Computed values

crystal & space group & method & remark & result \\
\hline
SrPt$_2$SnSi & No. 129 & DFT (r2SCAN) & - & total DOS at the Fermi energy calculated with SOC 0.42 per eV per atom \\
EuMg$_2$Bi$_2$ & No. 164 & r2SCAN+rVV10 & - & compression modulus 40 GPa \\
Rb2HoBiS4 & P2/m & r2SCAN+rVV10 & 4f levels left out & energy above the ground-state hull 0.0 meV/atom; density ρ 5.09 g/cc \\
LaAs$_2$P$_3$ & No. 11 & hybrid DFT (HSE06) & - & computed smallest valence-to-conduction band separation at the same k-point 0.78 eV; bandgap calculated with spin–orbit coupling (SOC) 0.09 eV; computed minimum vertical band gap in the presence of SOC 0.78 eV \\